Formula & Space group & Case & Method & Nuclear quadrupole coupling constant (NQCC) of gallium-69 [MHz] & Atomic spin population (Voronoi partitioning) [electrons] \\
\hline
wurtzite GaN & P6$_3$mc & N-site Sb, charge +1, spin 1/2, about C1 symmetry, nucleus: Ga with 4 N at 1.92 to 1.95 Å, 4.98 Å from the atom with the most spin & PBEsol on HSE06 geometries & -8.15 & 0.007 \\